{"formula": "Na3ScBr6", "sg": "P21/c", "case": "ion: Na, by: vacancy, directions: 1", "xc": "r2SCAN+rVV10 (on a learned potential's structures, which DFT didn't relax again where its forces were small, with any size correction from that potential's own relaxations)", "Na vacancy migration barrier [eV]": 0.55}
{"formula": "SmPdSb2 (samarium palladium antimonide)", "sg": "P4/nmm", "xc": "r2SCAN", "average volume per atom [Å3/atom]": 24.3}
{"formula": "ZrCu2Zn", "sg": "Fm-3m", "xc": "PBE", "net magnetization [μ_B/atom]": 0.00}
{"formula": "GaAs grown in a hydrogen ambient (10^−1 bar, 550 °C, anion share 0.7) with Be at a doping level of 10^19.2 cm⁻³ and given a post-growth anneal at 400 °C", "xc": "VASP (PBEsol)", "decimal logarithm of the hole number density per cubic centimetre": 19.20, "acceptor level E_A [eV]": 0.0202, "decimal logarithm of the compensation charge density in cm⁻³": 12.76, "solute supersaturation Δμ [eV]": -0.578}
{"formula": "GdGaGe (gadolinium gallium germanide)", "sg": "P-6m2", "case": "face: (0 0 1)", "xc": "a learned potential, on slabs that it relaxed and DFT didn't", "Wulff-averaged surface energy from slabs optimized by a machine learning interatomic potential without DFT relaxation [J m-2]": 0.85, "area fraction of the dominant facet family in the Wulff shape (MLIP-relaxed slabs, no DFT relaxation) [%]": 72, "Wulff shape flatness (MLIP-relaxed slabs, no DFT relaxation)": 1, "equilibrium morphology elongation (slabs optimised with an ML potential, not with DFT)": 1.04, "Wulff shape sphericity (MLIP-relaxed slabs, no DFT relaxation)": 0.93, "proportion of the equilibrium habit covered by {001} faces, based on MLP-relaxed slabs without DFT re-relaxation [%]": 0.0}
{"formula": "Na3MoO4Br", "sg": "P4/nmm", "xc": "r2SCAN+U", "calculated bandgap energy [eV]": 4.73}
{"formula": "In(TeO3)Cl", "sg": "P21/c", "xc": "HSE06+D3", "calculated direct band gap [eV]": 4.58, "density [g/cc]": 5.62, "decomposition energy ΔE_d (compound minus competing phases) [meV per atom]": -16}
{"formula": "YNiSi (yttrium nickel silicide)", "sg": "Pnma", "xc": "PBE", "net magnetization [μ_B/atom]": 0.00}
{"formula": "4H-SiC, doped with 10^20.15 cm⁻³ Al, grown at 2200 °C with anion share 0.8", "xc": "Our DFT code (r2SCAN)", "decimal logarithm of the hole number density per cubic centimetre": 19.66, "log₁₀(solubility/cm⁻³)": 20.62, "solute supersaturation Δμ [eV]": -0.506}
{"formula": "zirconium germanate", "sg": "I41/a", "case": "start: HSE06", "xc": "GW (G0W0@HSE06)", "calculated bandgap energy [eV]": 6.80}
{"formula": "BaMg2", "sg": "P63/mmc", "case": "interstitial H", "xc": "r2SCAN", "interstitial hydrogen binding energy [eV]": 0.37, "relaxation volume of one H interstitial [Å³]": 0.3, "change in total magnetic moment of the cell on adding one H atom [μB]": 0.00}
{"formula": "aluminum oxyfluoride", "sg": "Pmmn", "case": "(001) face", "xc": "band alignment in G0W0 (on r2SCAN's bands)", "G0W0 ionization potential [eV]": 10.40, "G0W0 electron affinity of the most stable surface [eV]": 0.62}
{"formula": "Zr2N2ClF", "sg": "P-3m1", "case": "(0001) surface", "xc": "r2SCAN+rVV10", "semi-local DFT ionization potential (IP) [eV]": 6.90, "EA (semi-local DFT) [eV]": 4.62}
{"formula": "ErLuCl6 (erbium lutetium chloride)", "sg": "Amm2", "xc": "r2SCAN+rVV10", "density [g/cc]": 5.00, "decomposition energy ΔE_d (compound minus competing phases) [meV per atom]": 8}
{"formula": "C", "sg": "Fd-3m", "xc": "r2SCAN", "E_f [eV atom⁻¹]": 0.11, "measured": "formation enthalpy 1.9 kJ/mol (diamond, 298 K, calorimetry)"}
{"formula": "intermetallic Nb2Ni3Pt10", "sg": "C2/m", "xc": "PBE", "density [g/cc]": 17.07, "decomposition energy ΔE_d (compound minus competing phases) [meV per atom]": 79, "cohesive energy [eV atom⁻¹]": 5.91, "DOS at the Fermi level [per eV per atom]": 0.87}
{"formula": "LaNdThAl6", "sg": "P6mm", "case": "interstitial H", "xc": "r2SCAN", "remark": "4f moments left out", "interstitial hydrogen binding energy [eV]": 0.60, "relaxation volume of one H interstitial [Å³]": -2.7, "change in total magnetic moment of the cell on adding one H atom [μB]": 0.00}
{"formula": "YCuOS", "sg": "R-3m", "xc": "r2SCAN", "net magnetization [μ_B/atom]": 0.00}
{"formula": "FeOCl-type zirconium nitride chloride", "xc": "vdW-DF-cx", "E_f [eV atom⁻¹]": -1.96}
{"formula": "CsZr2AsTe2", "sg": "P-3m1", "case": "face: (0 0 1)", "xc": "a learned potential, on slabs that it relaxed and DFT didn't", "Wulff-averaged surface energy from slabs optimized by a machine learning interatomic potential without DFT relaxation [J m-2]": 0.48, "area fraction of the dominant facet family in the Wulff shape (MLIP-relaxed slabs, no DFT relaxation) [%]": 76, "Wulff shape flatness (MLIP-relaxed slabs, no DFT relaxation)": 1.21, "equilibrium morphology elongation (slabs optimised with an ML potential, not with DFT)": 1, "Wulff shape sphericity (MLIP-relaxed slabs, no DFT relaxation)": 0.85, "proportion of the equilibrium habit covered by {001} faces, based on MLP-relaxed slabs without DFT re-relaxation [%]": 20}
{"formula": "lanthanum hafnate pyrochlore", "xc": "r2SCAN with spin-orbit coupling, ΔSCF scaled to measurement", "E_abs(Bi³⁺, A band) [eV]": 4.42}
{"formula": "TlZrTe2 (thallium zirconium telluride)", "sg": "P3m1", "xc": "r2SCAN+rVV10", "E_f [eV atom⁻¹]": -0.73}
{"formula": "Hg2CrO5 (mercury chromium oxide)", "sg": "C2/m", "xc": "r2SCAN", "average volume per atom [Å3/atom]": 16.7}
{"formula": "NbMoO5Cl", "sg": "P21/m", "xc": "G0W0@r2SCAN", "calculated G₀W₀ gap [eV]": 3.64}